Calculated properties

With r²SCAN with HSE06 band edges, we obtain for the La_Sr defect in Au2Sr4BaO8 in I4/mmm (in the growth that favours it most) (remark: further charges may be stable) a formation energy with Fermi level in mid gap of 0.40 eV. Calculations on Ca2SiF8(110) surface in C2/m (F-terminated, with Ca beneath, from the bulk band edges) with DFT-HSE06 yield an electron affinity of -0.86 eV. With DFT-r2SCAN, we obtain for VFe2Si(100) surface in Fm-3m (terminated by 2 Fe, with VSi beneath) a work function of 4.30 eV. With DFT-HSE06, we obtain for Al on Zr's site next to Sc on Hf's site in HfZrO4 in Pc (an ordered alloy) (remark: Al_Zr–Sc_Hf can rearrange into a lower defect) a binding energy (positive if they attract) (Al_Zr(-1) + Sc_Hf(-1) → Al_Zr–Sc_Hf(-2)) of -0.07 eV. With PBE0, we obtain for Ta on Zr's site next to a vacancy of Zr in monoclinic ZrO2 in P21/c (remark: the host may rearrange around Ta_Zr–v_Zr(0)) a metastable transition level above valence band (0/-1) of 2.24 eV. Calculations on the Se_i defect in Sc4SeS5 in C2/m (in the growth that favours it most) with r²SCAN with HSE06 band edges (remark: further charges may be stable) yield a formation energy with Fermi level at valence band top (charge 0) of 1.36 eV. With r²SCAN+U, we obtain for trirutile Cr2TeO6(100) surface (terminated by 3 O, with Cr2Te beneath, from the bulk band edges) an ionization energy of 7.69 eV. Calculations on a disordered solid solution of CuIn0.125Al0.875S2 in I-42d with DFT-r2SCAN yield a volume of 18.7 Å³/atom. With r²SCAN+rVV10, we obtain for C5H10N7NaO2(101) surface in P-1 (H2O-terminated, with N beneath) a filled surface states above valence top of 0.26 eV, an empty surface states below conduction bottom of 0.10 eV and a tensile surface stress averaged over directions of 0.2 N/m. With DFT-r2SCAN, we obtain for RuYO4(001) surface in P21/c (RuO-terminated, with O beneath) a moment within spheres of topmost atoms (Ru) of 0.37 μB. With DFT-r2SCAN, we obtain for the (20-1) surface of ZnNi2O3(O2) in C2/m (ending in O over Ni) an outer atoms move out from slab middle (O) of -0.05 Å. Calculations on the (331) surface of TaRhSn in F-43m (ending in Ta over Rh, from the bulk band edges) with DFT-HSE06 yield an ionization energy of 4.59 eV. With DFT-r2SCAN, we obtain for the (111) facet of CdSe (cadmium selenide) in Fm-3m (terminated by half a plane of Se, with Cd beneath) a surface energy of 0.51 J/m2. With DFT-r2SCAN, we obtain for the (10-10) surface of Zr6CuBi2 in P-62m (ending in Zr over Bi) a surface energy of 1.42 J/m2. With r²SCAN+rVV10, we obtain for SrTeO3·H2O in P21/c a computed least direct gap with spin-orbit coupling of 4.26 eV. Calculations on interstitial Ca in CaGeO3 in P-1 (in the growth that favours it most) with r²SCAN with HSE06 band edges yield a formation energy with Fermi level in mid gap of 1.62 eV.